Q: What does r2SCAN give for RbAgHgS2 in I-4m2?
A: The mean atomic volume is 25.5 Å3/atom.

Q: What does PBEsol give for SrCaPd2Sn4Si2 in C2?
A: The DOS within ~0.2 eV of E_F is 0.368 states/eV per atom.